Calculated properties

beryllium fluoride (BeF2) in Fm-3m; SevenNet-0 (machine-learned potential); energy relative to the P3121 structure: 964.3 meV/atom